DFT results

Q: What does DFT-r2SCAN give for Mn2Ni (I4/mmm)?
A: The root-mean-square Fermi speed ⟨v_F²⟩^(1/2) is 3.93 10⁵ m/s, the ωp (E ∥ a) is 4.57 eV, the Drude plasma frequency for E ∥ b is 4.57 eV and the Drude plasma frequency for E ∥ c is 5.21 eV.

Task: estimate the DFT-HSE06 result for CuC₆O₄N₆H₄ (C2/m, no. 12).
Answer: calculated Eg 3.7 eV

Q: What does DFT (LDA) give for B2 NiGa (Pm-3m)?
A: The bulk modulus is 194 GPa.

Task: estimate the DFT-r2SCAN result for AsCoOY (P4/nmm, no. 129).
Answer: bulk modulus 109 GPa

Task: estimate the DFT-HSE06 result for defect chalcopyrite Al₂CdTe₄ (I4̄, no. 82).
Answer: calculated Eg 2.5 eV

Task: estimate the r²SCANh result for InNaTe₂ (Ibam, no. 72).
Answer: ΔEf -0.8 eV/atom

Q: What does r²SCAN+rVV10 give for a (101̄) slab of La₂O₃Y (C2/m, no. 12)?
A: The surface energy per unit area is 1.1 J/m^2.

Q: What does DFT-HSE06 give for Ba₂O₆SnTi (Fm3̄m, no. 225)?
A: The calculated minimum direct band gap is 4.63 eV, the calculated energy gap including spin-orbit interaction is 4.57 eV, the mass density is 6.72 g/cm³ and the decomposition energy (negative if stable) is -1 meV per atom.

Q: What does DFT-r2SCAN give for Al₁₀CoRh₃ (P6₃/mmc, no. 194)?
A: The magnetic moment per atom is 0.0 μB per atom.

Q: What does RPBE give for the (01-12) surface of Sc3Hf5N8 (R-3m)?
A: The non-dissociative H₂O adsorption energy with the RPBE functional is -0.35 eV.

Q: What does DFT-r2SCAN give for CaMgPd (Pnma, no. 62)?
A: The volume is 22 Å^3/atom.

Task: estimate the r²SCANh result for Cd7SnSi8P16 (I-4) (no spin).
Answer: volume 21 Å^3/atom